First-principles data

We ran PW91 on MgCd2S3 (magnesium cadmium sulfide) in P3m1 and found that its calculated smallest valence-to-conduction band gap at the same k-point is 1.653 eV.
We ran r²SCAN on VFe2Cd intermetallic in Fm-3m (remark: doubtful) and found that its average DOS within approximately ±0.2 eV of the Fermi level is 1.071 states/eV per atom, its ⟨vF⟩ is 2.272 10⁵ m/s, its spin polarisation in the vicinity of the Fermi level is -42.35 % and its maximum local spin moment is 2.652 μ_B.
We ran GGA-PBEsol on Li2CuPb intermetallic in F-43m and found that its elastic stiffness c44 is 47.98 GPa, its Poisson's ratio (Voigt–Reuss–Hill average) is 0.265, its aggregate compressional wave velocity VP is 3.468 km s⁻¹, its polycrystalline shear wave velocity is 1.961 km s⁻¹ and its θD from elastic constants is 257.6 K.
We ran GGA-PBEsol on MgZnSe2 (magnesium zinc selenide) in P3m1 (remark: without LO-TO splitting) and found that its highest phonon wavenumber at q = 0 (without LO–TO splitting) is 292 cm^-1.